Calculated properties

| Crystal | Case | Functional | Remark | ΔEB(O 1s, initial state) with respect to the pristine-film O average [eV] | Initial-state O 1s core-level shift (CLS) from the same atom's binding energy in the pristine structure [eV] |
|---|---|---|---|---|---|
| amorphous InGaZnO4 quenched at 270 K/ps | O atom (of a hydroxyl; neighbours Ga at 1.96 Å (which has 5 O), Ga at 1.99 Å (5 O); H at 0.982 Å; 0.98 Å from the defect) at interstitial H (charge -1; as a hydroxyl; nearest metals Ga at 2.6 Å, Zn at 2.6 Å, Ga at 2.7 Å, Zn at 2.7 Å and In at 3.0 Å) | r2SCAN | not checked against measurements; a learned potential made the glass; it may ionize in a larger cell; metals trap two of the electrons, and in HSE06 such forms are almost never as stable as charge +1; includes a lasting rearrangement of the glass; without the cell's charged background, about 0.2 eV higher per unit of positive charge; with the core hole its sign may differ | 0.40 | 0.44 |